Compound, Symmetry, Case, Functional, Remark, Result
decomposition of surface-bound MoCl₄ to surface-bound MoCl₃ and Cl on Mo(321) already carrying 7.2 Cl adatoms per nm², -, periodic surface cell of 1.11 square nanometres, harmonic transition-state theory on RPBE//rev-vdW-DF2, "the saddle has no imaginary mode on a rigid slab; the layer rearranges into a higher form than its reference, and a lower one may exist; the saddle is mainly another motion than the bond's breaking; may be too fast, as any rise to the separated fragments isn't counted", "log10 γ (reaction probability per gas-phase collision with the surface, no blocking by the layer, 300 °C) -9.2"
non-crystalline HfO₂, -, "reaction Hf-O + H2S → Hf-SH + H-O of one molecule with one Hf-O bond, lowest obtained in a survey of bonds of the same type", rev-vdW-DF2 on r²SCAN+rVV10 geometries, "barely checked against measurements; a learned potential made the glass; probably about 0.2 eV too low, to judge by coupled cluster on molecules; the search is unsure in glasses with a metal; the molecule may have easier ways to react; the attacked bond doesn't fully break; a higher saddle may lie on the way", ETS (vs. free gas + empty glass) 1.37 eV
gas-phase ligand-exchange reaction NbI₅ + SiCl₄ → NbClI₄ + SiCl₃I, -, -, ωB97X-D3(BJ), -, r(Nb–I) of the reacting bond in the first reactant 2.60 Å; Mayer bond order of the first reactant's reacting niobium–iodine bond 1.27; net charge on the Nb atom in reactant 1 by Hirshfeld partitioning 0.46 e; length of the reacting Si–Cl bond in the second reactant 2.02 Å; MBO of the reacting Si–Cl bond in reactant 2 1.25; Hirshfeld (stockholder) charge of silicon in the second reactant 0.34 e
single Fe atom on free-standing monolayer 1H-MoSe₂ with a V_MoSe6 vacancy complex (one Mo and its six Se neighbours missing), -, activated state for permeation through the membrane, r²SCAN+rVV10, -, energy penalty for distorting the sheet 1.27 eV
α-cristobalite SiO₂(101) with 4.9 Q³ silanols/nm², -, "Ta atom (in C6H20N4Ta; bonded to 4 N, and to O of the surface) of the adsorbed product of the step O-Ta(NMe2)4* + NH3 → O-Ta(NH2)(NMe2)3* + HNMe2 (earlier: Ta(NMe2)5 binds at O-H and loses NMe2 as HNMe2), adsorbed at a surface density of 0.61 × 10¹⁴ per cm²", r²SCAN+rVV10, the product may have lower forms, length of the shortest tantalum–nitrogen bond 1.98 Å; Ta-N bond length (max) 2.03 Å; length of the Ta-O bond to the substrate 1.98 Å; vertical position with respect to the top non-H surface atom prior to adsorption 2.0 Å
amorphous In2O3, -, "O atom (bonded to 3 In; to 4 In without the defect; 3.64 Å from the defect) at an O vacancy with one H 2.5 Å away (charge -1; as H on metal; the missing O was bonded to 3 In; the metals nearest to the vacant site are In at 1.7 Å, In at 2.0 Å, In at 2.5 Å, In at 3.3 Å and In at 4.0 Å)", r²SCAN, "such values missed their lab check; a learned potential made the glass; it may ionize in a larger cell; metals trap two of the electrons, and in HSE06 such forms are almost never as stable as charge +1; the sign means little, as η is near 1", electric quadrupole coupling constant C_Q of the O-17 nucleus 3.60 MHz; quadrupolar asymmetry parameter ηQ 0.91
hydroxylated α-Al₂O₃(0001) (15.3 bridging OH/nm²), -, "band of the skeletal bend at C bonded to O and Ru (mixed with the skeletal bend at Ru bonded to six C and O; the highest in wavenumber of 3 such; one mode per cell) at the reacting site after the step Ru(dmbd)(CO)3 → Ru(dmbd)(CO)2* + CO (dmbd = 2,3-dimethylbutadiene), slab model with a cell area of 1.4 nm²", GGA-PBEsol, such values missed their lab check in r2SCAN+rVV10; the product may have lower forms, harmonic vibrational wavenumber ν̃ 591 cm^-1
amorphous In-Ga-Zn oxide (In:Ga:Zn = 1:3:2), -, "O atom (bonded to 2 Ga and 1 Zn; 3.09 Å from the defect) at an O vacancy with one H 3.9 Å away (charge -1; as H on metal; the missing O was bonded to 1 Ga and 3 Zn; the metals nearest to the vacant site are Ga at 1.6 Å, Zn at 1.6 Å, Ga at 2.0 Å, Ga at 3.2 Å and Ga at 3.3 Å)", LAK on r²SCAN geometries, "such values missed their lab check; a learned potential made the glass; it may ionize in a larger cell; metals trap two of the electrons, and in HSE06 such forms are almost never as stable as charge +1", electric quadrupole coupling constant C_Q of the O-17 nucleus 3.87 MHz
3C-GaP, -, "point defect Os(Ga), spin magnetic moments of 2 and 3 μB in charge states -1 and -2, respectively", DD-r²SCAN, the spin is unsure, (-/2-) defect level above the top of the valence band 1.98 eV; (-/2-) defect level below the bottom of the conduction band 0.38 eV
a shorted capacitor of wurtzite Ga0.67Sc0.33N (0001) between C-ended TiC(111) electrodes, -, "8 cation planes thick, ordered alloy with zigzag chains of the rarer cation, rock-salt TiC strained to fit the film, single domain", r²SCAN+rVV10, not checked against measurements, "lower principal misfit strain in the electrode fitted to the film (+ tensile, − compressive) -6.3 %; algebraically larger principal strain of the electrode made commensurate with the film (compression negative) -6.3 %"
As vacancy with added O near the Al₂O₃/Ga-terminated GaAs(001) interface, -, "1.7 Å from interface 1 into the GaAs, whose upper (001) face is cation-terminated and abuts Al₂O₃", r²SCAN, one site in one model; a metastable level in HSE06; the same calculation in HSE06 missed its lab check, energy of the +1/0 transition level relative to the valence-band edge of GaAs 0.66 eV; energy of the 0/-1 transition level relative to the valence-band edge of GaAs 0.76 eV
reaction NiCp(NO)* → Ni(Cp)* + NO* on Ni/Si-terminated NiSi(111) precovered with 1.9 (Cp) per nm², -, periodic surface cell of 1.54 square nanometres, r²SCAN+rVV10//rev-vdW-DF2, the same calculation in rev-vdW-DF2 missed its lab check on clean surfaces' barriers, "barrier height from the adsorbed reactant to the transition state 0.30 eV; apparent activation barrier, referenced to the gas-phase reactant -2.70 eV"
the gas-phase dissociative electron attachment e⁻ + Co(MeCp)(chd) → Co(chd)⁻ + MeCp, -, "chd: 1,3-cyclohexadiene", r²SCAN-D4//ωB97X-D3(BJ), not checked against measurements; the double hybrid and the other functionals disagree; a ground state's spin is unsure, thermodynamic threshold energy at 0 K 3.98 eV
V_Ga + 2H complex near the amorphous Al₂O₃/amorphous InGaZnO₄ interface, -, at a depth of 2.2 Å in amorphous InGaZnO₄ from interface 1, HISS, one site in one model; the passivant doesn't stay bonded at the defect; includes a wider rearrangement of the stack; an unsure charge correction; the same calculation in HSE06 missed its lab check, (+5/+1) charge transition level above the VBM of amorphous InGaZnO₄ 1.73 eV; (+1/-1) charge transition level above the VBM of amorphous InGaZnO₄ 2.14 eV
Sn_Ga near the a-HfO₂/a-InGaZnO₄ interface, -, "a-InGaZnO₄ side, 6.2 Å from interface 1, site with 4 O nearest neighbors", TASK, one site in one model; shallow levels aren't counted, charge state stable throughout the band gap of amorphous InGaZnO₄ 1 e
InAl₇N₈, Cm, "point defect Ir(In), ordered phase of the alloy", DD-RSH-CAM, -, "nearest-neighbour Ir–N distance, charge state +2 1.90 Å; off-center displacement of Ir (charge state +2) 0.10 Å; nearest-neighbour Ir–N distance, charge state +1 1.96 Å; off-center displacement of Ir (charge state +1) 0.14 Å; nearest-neighbour Ir–N distance, charge state 0 2.02 Å; off-center displacement of Ir (charge state 0) 0.08 Å"